Calculated properties

- In₄Al₂N₅P (Cm, monoclinic), +1.2% biaxial strain in the (001) plane: GGA-PBEsol lattice parameter a 18.53 Å, b-axis lattice constant 3.452 Å, lattice parameter c 5.729 Å, density ρ 5.570 g/cc, nearest-neighbor distance averaged over all atoms 2.081 Å, shortest bond length from In to its first coordination sphere 2.118 Å
- PbFCl-type SrFCl, +1.2% biaxial strain in the (001) plane: revPBE CBM effective mass 0.57 m_0
- Pb₂SSe (R3̄m, rhombohedral): GGA-PBEsol formation enthalpy -0.54 eV/atom
- TaNb₄N₅ (Amm2, orthorhombic): TPSS near-Fermi-level density of states (DOS, window half-width ≈ 0.2 eV) 0.093 states/eV per atom
- cubic Co₃O₄: AM05 (remark: not the ground state) net magnetization 0.43 μB per atom
- Y₂ScInN₄ (C2/m, monoclinic): PET-MAD-S 1.6 (machine-learned potential) wavenumber of the lowest-lying optical phonon at the Brillouin zone centre (negative if imaginary) 114.0 1/cm
- Nb₂CN (I4/mmm, tetragonal): PET-OMAD-S (machine-learned potential) V/N 10.8 Å³ per atom
- aurivilliusite (Hg₂OI), +0.8% uniaxial strain along [100]: LDA E(ε) − E(0) 0.292 meV per atom, σ (uniaxial, tension positive) 0.493 GPa
- Mg2CuZnO4 (P4mm): SevenNet-l3i5 (machine-learned potential) V/N 9.7 Å³ per atom
- BaSrSn₂S₆ (Imm2, orthorhombic): LAK theoretical minimum direct energy gap 0.470 eV
- Au₄InAgSn₆ (P3m1, trigonal): GGA-PBE near-Fermi-level density of states (DOS, window half-width ≈ 0.4 eV) 0.425 states/eV per atom
- VO2 (I41/amd): GGA-PBEsol near-Fermi-level density of states (DOS, window half-width ≈ 0.4 eV) 0.642 states/eV per atom, degree of spin polarisation around EF 89.41 %, max. atomic spin moment ms 1.048 μB, energy per atom referenced to the C2/m structure 48.22 meV per atom